DFT results

compound	symmetry	system	functional	remark	result	measured
Hg<sub>5</sub>Zn<sub>3</sub>Te<sub>8</sub>	P1, #1	V<sub>Te</sub> (q = 0) (site 4 of 8), 32-atom cell, from the pure elements	LDA	doubtful: it includes the strain energy of another functional's geometry	defect formation energy 2.02 eV	-
Cu<sub>2</sub>Ga<sub>2</sub>Te<sub>3</sub>S	C2, #5	-	GGA-PBEsol	-	formation enthalpy -0.31 eV per atom	-
Pt<sub>5</sub>Sn<sub>2</sub>	P4/mmm, #123	-	r²SCAN	-	formation enthalpy -0.39 eV per atom	-
(100)-oriented Tl<sub>2</sub>TiO<sub>3</sub> surface	Pnma, #62	12.6 Å film	N12-SX	doubtful: the cells may differ in a second way, such as a distortion that only some of them made, so their differences needn't come from the stated change	calculated min. direct gap 3.453 eV	-
TiMoS<sub>3</sub>Te	P3m1, #156	In<sub>Mo</sub> (next to 6 S), 1 in 6	OFR2	doubtful: it includes the strain energy of another functional's geometry	energy of substitution 3.45 eV	-
(10-11)-oriented omega-phase Ti surface	-	6.8 Å film	LDA	-	work function φ 3.93 eV	Ti (P63/mmc): work function = 4.1 eV (polycrystal, preferred literature value)
Mg3BN3	P63/mmc	Se substituting for B, 25% Se	r²SCAN	-	lattice parameter a 3.535 Å; cell parameter along the c axis 16.32 Å; mean distance between the dopant and its 2 nearest neighbours 1.809 Å; relative variation of the volume per atom 2.370 %	-
(010)-oriented MnCo<sub>3</sub>Ga<sub>2</sub> surface	Cmmm, #65	11.9 Å film	PBEsol+DMFT	-	largest local d moment surviving at long times in the paramagnet 3.094 μB; largest instantaneous d-shell magnetic moment 3.354 μB	-
BaSr<sub>4</sub>Au<sub>2</sub>O<sub>8</sub>	I4/mmm, #139	-	PBEsol+D3(BJ)	-	CBM effective mass 0.53 m_e	-
CoNiGe	Pmc2<sub>1</sub>, #26	Ni<sub>Ge</sub> (q = 0) (next to 3 Co and 7 Ni), 24-atom cell, from the pure elements	GGA-PBEsol	-	defect formation energy 1.52 eV	-
Sc3CuZnCd2Si2	Amm2	-	SevenNet-l3i5 (machine-learned potential)	-	formation enthalpy -0.49 eV per atom	-
(010)-oriented MgCN<sub>2</sub> surface	Pnma, #62	6.5 Å film	HISS	-	calculated min. direct gap 5.629 eV	-
(110)-oriented Y<sub>2</sub>ScInN<sub>4</sub> surface	Pmm2, #25	8.4 Å film	HSE	-	electron affinity χ 2.59 eV	-
La<sub>3</sub>GaO	P4/mmm, #123	V<sub>Ga</sub> (q = 0), 25-atom cell, from the pure elements	LDA	doubtful: it includes the strain energy of another functional's geometry	defect formation energy 1.37 eV	-
Pd2InO4	I41/a	neutral In vacancy, 28-atom cell	GGA-PBEsol	-	electronic DOS in a window of about ±0.4 eV centered on the Fermi energy 0.614 states/eV per atom	-
AgZnGaTe<sub>3</sub>	Cm, #8	-	r²SCAN	doubtful	direction-averaged hole mass m<sub>h</sub> (harmonic mean) 0.185 m_e	-
(10-10)-oriented Zr<sub>2</sub>Ga surface	P6<sub>3</sub>/mmc, #194	16.7 Å film	PET-OMat-S (machine-learned potential)	-	E<sub>surf</sub> 1.75 J/m²	-
Ti<sub>6</sub>CrGa<sub>5</sub>	Immm, #71	-	GGA-PBEsol	-	electronic DOS in a window of about ±0.4 eV centered on the Fermi energy 0.791 states/eV per atom; VRH shear modulus G 61.27 GPa; E<sub>VRH</sub> 159.7 GPa; polycrystalline Poisson's ratio ν (Hill average) 0.303; v<sub>L</sub> (polycrystal) 5.823 km s⁻¹; transverse sound velocity v<sub>t</sub> of the polycrystalline aggregate 3.093 km s⁻¹	-
(11-20)-oriented SrAuBi surface	P-6m2, #187	7.2 Å film	HLE17	-	electronic DOS in a window of about ±0.2 eV centered on the Fermi energy 0.217 states/eV per atom	-
IrCoAl<sub>2</sub>	-	(110) slab, about 10 Å thick, with Ge for the outermost Al	GGA-PBEsol	-	⟨d<sub>NN</sub>⟩ 2.458 Å; thickness d from the bottommost to the topmost atom 8.764 Å; nearest-neighbor distance between a substituted site and the rest of the film 2.424 Å	-
ZrSn<sub>4</sub>S<sub>10</sub>	C2/m, #12	two-dimensional (2D) nanosheet, 1 layer	rVV10	-	CBM effective mass 0.90 m_e	-
CuAl<sub>5</sub>	P-6m2, #187	V<sub>Al</sub> (q = 0) (site 2 of 3), 24-atom cell	r²SCAN	-	mean outward relaxation of the nearest neighbours around the defect -0.019 Å; maximum change in position of a host atom 0.040 Å	-
(11-20)-oriented HgIn<sub>4</sub>As<sub>4</sub>Se surface	R3m, #160	6.5 Å film	PET-OMAD-S (machine-learned potential)	-	E<sub>surf</sub> 0.48 J/m²	-
CaF2-type PtAl<sub>2</sub>	-	Cd<sub>Pt</sub>, 1 in 16	MS0	-	electronic DOS in a window of about ±0.4 eV centered on the Fermi energy 0.359 states/eV per atom	-
Cu2SiTe4	I-42m	I substituting for Te, 12.5% I	r²SCAN	-	lattice parameter a 5.968 Å; cell parameter along the c axis 11.16 Å; mean distance between the dopant and its 3 nearest neighbours 2.661 Å; relative variation of the volume per atom 2.426 %	-
Cs2AuCdO	P21/m	-	GGA-PBEsol	-	cell volume per atom 30.2 A^3/atom	-
NbCr7	C2/m	-	r²SCAN	-	electronic DOS in a window of about ±0.4 eV centered on the Fermi energy 0.601 states/eV per atom	-
BaSr<sub>4</sub>La	Amm2, #38	-	GGA-PBEsol	-	calculated band-gap energy 0.00 eV	-
(100)-oriented YFeB surface	P4/nmm, #129	12.3 Å film	HSE	doubtful	work function φ 3.55 eV	-
Zr<sub>2</sub>Sn<sub>3</sub>S<sub>7</sub>Se<sub>3</sub>	P1, #1	Ti<sub>Zr</sub> (next to 6 S), 1 in 4	HSE06+D3(BJ)	-	calculated max. energy gap near E<sub>F</sub> 1.318 eV; calculated highest occupied to lowest unoccupied eigenvalue gap 1.318 eV	-
ZrSe2	P63mc	sheet, 3 layers	rev-vdW-DF2	doubtful: the gap is so narrow that the bands may be inverted	CBM effective mass 0.35 m_e	-
Ta<sub>3</sub>Al<sub>2</sub>C	P4<sub>1</sub>32, #213	Ge<sub>C</sub>, 1 in 4	HSE	-	calculated highest occupied to lowest unoccupied eigenvalue gap 0.000 eV	-